Computed values

Task: estimate the GGA-PBEsol result for Ba2GaO3Cl (P4/nmm).
Answer: electron effective mass 0.36 m₀

Q: What does r²SCAN give for Ba2H7Re (Cm) (under biaxial strain of -0.8% in the (001) plane)?
A: The lattice parameter a is 8.032 Å, the b-axis lattice constant is 8.627 Å, the c-axis length is 5.750 Å, the calculated density is 5.437 g cm⁻³, the mean NN distance is 1.892 Å and the shortest Re–X distance (X in the first shell) is 1.680 Å.

Task: estimate the GGA-PBEsol result for K2SrMgP2 (P-4m2).
Answer: B_0 27 GPa

Q: What does PET-MAD-S 1.6 (machine-learned potential) give for InAl2GaAsSb3 (Pm)?
A: The B_0 is 52 GPa.

Task: estimate the r2SCAN+SOC result for Li2RaSiSe4 (I-42m).
Answer: theoretical E_g (direct) 2.496 eV

Q: What does PET-OMAD-S (machine-learned potential) give for sinoite (disilicon dinitride oxide) (under biaxial strain of -1.5% in the (010) plane)?
A: The average κ_L at 300 K is 63.49 W m⁻¹ K⁻¹ and the average lattice thermal conductivity of the isotopically pure crystal at 300 K is 64.36 W m⁻¹ K⁻¹.

Task: estimate the r²SCAN result for rhenium diboride (ReB2) (R-3m) (ε_biax = +1.6% in the (10-10) plane, all other strains zero) (remark: without LO-TO splitting).
Answer: maximum zone-center phonon frequency (no LO-TO splitting) 845 cm-1

Task: estimate the GGA-PBEsol result for Au3Sn (Pmmn).
Answer: E_form -0.08 eV/atom